| Formula | System | Theory | Remark | Result |
|---|---|---|---|---|
| Si on Ga's site with added H near the interface of Al2O3 on GaN(0001) | 6.1 Å into the GaN from interface 1, the Ga face, (0001), of GaN against Al2O3 | r2SCAN | one site in one model; the passivant doesn't stay bonded at the defect; the same calculation in HSE06 missed its lab check | transition level above valence band of GaN (+2/0) 1.83 eV |
| Ga vacancy near the interface of SiO2 on the polar faces of GaN | 5.9 Å into the GaN from interface 1, the Ga face, (0001), of GaN against SiO2, at a site bonded to 4 N | HSE06 | one site in one model; not converged with the cell's size; an unsure charge correction; this method missed its lab check | transition level above valence band of GaN (-1/-2) 1.66 eV; transition level below conduction band of GaN (-1/-2) 1.55 eV; transition level above valence band of amorphous SiO2 (-1/-2) 2.68 eV; transition level below conduction band of amorphous SiO2 (-1/-2) 4.79 eV; transition level above valence band of GaN (-2/-3) 2.09 eV; transition level below conduction band of GaN (-2/-3) 1.12 eV |
| C at the Ga site near the Si3N4-on-GaN polar-face interfaces | 3.7 Å into the GaN from interface 1, the Ga face, (0001), of GaN against Si3N4 | HSE06 | one site in one model; this method missed its lab check | transition level above valence band of GaN (+2/+1) 0.81 eV; transition level above valence band of GaN (+1/0) 2.70 eV |